[PBEsol] TaNSe (space group P21/c), (001) face, film thickness 5.6 Å: avg. NN distance rNN = 2.110 angstrom, film thickness t from the outermost nuclear positions = 6.938 angstrom, minimum atomic pair distance r_min = 1.880 angstrom
[PBEsol] HfZr2TiO8 (space group I-4) (remark: doubtful: the cell is unstable against strain in DFT): elastic stiffness coefficient c11 = 399.7 GPa, elastic stiffness coefficient c12 = 170.9 GPa, elastic stiffness coefficient c13 = 96.14 GPa, elastic stiffness coefficient c33 = 316.2 GPa, elastic stiffness coefficient c44 = 13.76 GPa